Simulation summary

With rev-vdW-DF2, we obtain for PbGeO2 (space group P4/nmm) a hole effective mass m_h* harmonically averaged over directions of 1.242 m0.

Calculations on CrMoO6 (space group P21/m) (-1.5% (001) biaxial strain) with rev-vdW-DF2 yield a hole effective mass m_h* harmonically averaged over directions of 1.779 m0, a ΔE vs. the undeformed cell of 2.344 meV/atom and a mean in-plane stress (negative in compression) of -1.918 GPa.